Simulation summary

r2SCAN+U gives FeIrLi4O6 in C2, #5 a sizes of spin moments (with spin-orbit coupling, Fe) of 3.93 μB and a sizes of spin moments (with spin-orbit coupling, Ir) of 0.70 μB.

r²SCAN predicts that Ag6BaY5 in Cmmm, #65 has a mean Bader charge (Ba) of 1.05 e, a mean Bader charge (Y) of 1.58 e and a mean Bader charge (Ag) of -1.49 e.

r²SCAN predicts that LiRa2IO6 in Fm-3m has a r2SCAN gap without the coupling of 2.88 eV.

r²SCAN predicts that Mo3NbV in Cmcm, #63 has a mean Bader basin volume (Nb) of 14.6 Å³, a mean Bader basin volume (V) of 11.1 Å³ and a mean Bader basin volume (Mo) of 17.3 Å³.